Simulation summary

rutile-type ZrO2, neutral N_i, 24-atom supercell / GGA-PBEsol / total magnetic moment per cell: 1 μB / max. atomic spin moment m_s: 0.313 μB
Mg2CdO3 (space group P-3m1, no. 164), P_O (next to 3 Cd and 3 Mg), 1 of 12 replaced / r²SCAN (remark: doubtful) / total magnetic moment per cell: 0.375 μB / max. atomic spin moment m_s: 0.116 μB
Cr2SiO4 (space group Fdd2, no. 43), Ge_Si, 1 of 4 replaced / GGA-PBE / total magnetic moment per cell: 0.000 μB / max. atomic spin moment m_s: 3.206 μB
K4Na4AsPCl2 (space group Pm), neutral P interstitial, 24-atom cell / SCAN / total magnetic moment per cell: 1 μB / max. atomic spin moment m_s: 0.166 μB
ScInAlN3 (space group P3m1), neutral Al vacancy, 24-atom cell / r²SCAN (remark: doubtful: the moment doesn't fit the electron count, so bands are partly filled on this k-mesh) / total magnetic moment per cell: 2.366 μB / max. atomic spin moment m_s: 0.208 μB
InGaAl4N6 (space group Cm, no. 8), neutral V_Al (site 3 of 4), 24-atom supercell / r²SCAN / total magnetic moment per cell: 3 μB / max. atomic spin moment m_s: 0.564 μB
K2BrCl (space group P4/mmm, no. 123), neutral V_K (next to 2 Br and 4 Cl), 32-atom supercell / WC (remark: doubtful: the moment doesn't fit the electron count, so bands are partly filled on this k-mesh) / total magnetic moment per cell: 0.693 μB / max. atomic spin moment m_s: 0.121 μB
2H-SnS2 (space group P-3m1), Sb substituting for Sn, 1 in 9 / DFT-LDA (remark: doubtful) / total magnetic moment per cell: 0.000 μB / max. atomic spin moment m_s: 0.000 μB
CsHClF (space group Ima2, no. 46), O_Cl, 1 of 8 replaced / r2SCAN+D4 / total magnetic moment per cell: 1 μB / max. atomic spin moment m_s: 0.319 μB
WMoSe2Te2 (space group P3m1, no. 156), neutral V_Se (site 3 of 4), 36-atom supercell / r²SCAN (remark: doubtful) / total magnetic moment per cell: 0.105 μB / max. atomic spin moment m_s: 0.031 μB
KBiF6 (space group P42/mcm), Sn substituting for Bi, 1 in 4 / DFT-LDA (remark: doubtful: it relaxed to a cell whose proportions differ from the given one's by over 8%) / total magnetic moment per cell: 1 μB / max. atomic spin moment m_s: 0.152 μB
SiGe2N4 (space group P21/m, no. 11), neutral V_Si, 28-atom supercell / PBE+D3(BJ) / total magnetic moment per cell: 4 μB / max. atomic spin moment m_s: 0.350 μB
Cu2FeSnS4 (space group Fmm2, no. 42), Ge_Sn, 1 of 4 replaced / r²SCAN / total magnetic moment per cell: 0.000 μB / max. atomic spin moment m_s: 3.231 μB
In3AlP3As (space group P3m1, no. 156), Si_P (next to 1 Al and 3 In), doped with 16.7% silicon / GGA-PBEsol (remark: doubtful) / total magnetic moment per cell: 0.376 μB / max. atomic spin moment m_s: 0.091 μB
Al2O3 (space group R-3, no. 148), Si_Al (site 2 of 3), 1 of 16 replaced / GGA-PBE / total magnetic moment per cell: 0.924 μB / max. atomic spin moment m_s: 0.332 μB
Pb2FeNbO6 (space group Pmm2, no. 25), N_O (next to 2 Nb), doped with 16.7% nitrogen / GGA-PBEsol (remark: not the ground state; doubtful: the moment doesn't fit the electron count, so bands are partly filled on this k-mesh) / total magnetic moment per cell: 3.867 μB / max. atomic spin moment m_s: 2.747 μB
Li16Nb2N8O (space group R-3, no. 148), neutral V_Li (next to 6 Li, 3 N and 1 O), 27-atom supercell / GGA-PBE (remark: doubtful) / total magnetic moment per cell: 1 μB
rock-salt LiCl (space group Fm-3m, no. 225), neutral H_i, 32-atom supercell / WC / total magnetic moment per cell: 1 μB / max. atomic spin moment m_s: 0.427 μB
Nb2WVO8 (space group Cmm2, no. 35), neutral Vac_O (site 1 of 4), 24-atom supercell / HSE (remark: not the ground state) / total magnetic moment per cell: 3.981 μB / max. atomic spin moment m_s: 1.492 μB
ThTi2O6 (space group C2/c), In substituting for Ti, 12.5% In / GGA-PBEsol / total magnetic moment per cell: 1 μB / max. atomic spin moment m_s: 0.140 μB
GeO2 (space group I41/amd, no. 141), neutral V_Ge, 30-atom supercell / GGA-PBE / total magnetic moment per cell: 4 μB / max. atomic spin moment m_s: 0.397 μB
SnC (space group P63mc, no. 186), N_C (site 2 of 3), 1 of 24 replaced / GGA-PBEsol (remark: doubtful: the moment doesn't fit the electron count, so bands are partly filled on this k-mesh) / total magnetic moment per cell: 0.556 μB / max. atomic spin moment m_s: 0.066 μB
BaZrO3 (space group I4/mcm, no. 140), N_O (site 2 of 2), doped with 16.7% nitrogen / revPBE / total magnetic moment per cell: 1 μB / max. atomic spin moment m_s: 0.805 μB
C, F_C in a sheet, 1 of 32 replaced / GGA-PBEsol (remark: doubtful) / total magnetic moment per cell: 0.333 μB / max. atomic spin moment m_s: 0.024 μB
NiSb2O4 (space group P42/mbc, no. 135), neutral V_O (next to 2 Ni and 1 Sb), 28-atom supercell / r2SCAN+rVV10 (remark: not the ground state) / total magnetic moment per cell: 8 μB / max. atomic spin moment m_s: 1.640 μB
MnNi3F8 (space group P2/m, no. 10), neutral V_F (site 4 of 4), 24-atom supercell / GGA-PBEsol / total magnetic moment per cell: 7 μB / max. atomic spin moment m_s: 4.448 μB
GeSiS2Se2 (space group P1, no. 1), Br_Se, 1 of 12 replaced / revPBE+D3(BJ) / total magnetic moment per cell: 1 μB / max. atomic spin moment m_s: 0.303 μB
La2PbSnO6 (space group R-3), neutral La vacancy, 30-atom cell / SCAN (remark: doubtful) / total magnetic moment per cell: 0.124 μB / max. atomic spin moment m_s: 0.024 μB
MnNiTi2O6 (space group R3, no. 146), neutral V_Mn, 40-atom supercell / GGA-PBE / total magnetic moment per cell: 5 μB / max. atomic spin moment m_s: 3.581 μB
Cd2ZnS3 (space group P3m1, no. 156), P_S (site 6 of 6), doped with 5.56% phosphorus / GGA-PBE (remark: doubtful: the moment doesn't fit the electron count, so bands are partly filled on this k-mesh) / total magnetic moment per cell: 0.556 μB / max. atomic spin moment m_s: 0.105 μB
InAl2P3 (space group P3m1), neutral Al vacancy (site 2 of 2), 24-atom cell / GGA-PBEsol (remark: doubtful) / total magnetic moment per cell: 0.128 μB / max. atomic spin moment m_s: 0.016 μB
LaYO3 (space group P3m1, no. 156), Cd_Y, 1 of 6 replaced / GGA-PBE (remark: doubtful: a missing or small moment may come from starting with too little spin, or none) / total magnetic moment per cell: 0.000 μB / max. atomic spin moment m_s: 0.000 μB